Simulation summary

Task: estimate the r²SCAN result for a (101̄2) slab of hexagonal Ti₄PN₃ in P6₃/mmc.
Answer: surface formation energy 2.0 J m-2

Task: estimate the HSE result for tetragonal AgInSnSe₄ in I4̄.
Answer: highest Γ-point phonon frequency without LO–TO splitting (HSE06) 238 cm^-1, HSE06 integrated intensity of the strongest infrared band 311 km/mol per formula unit, ΣI_IR/V (all modes, HSE06) 5.00 km/mol per Å³, HSE06 intensity of the strongest IR band as a share of the total IR intensity 31 % and HSE06 frequency of the most intense IR mode 207 cm^-1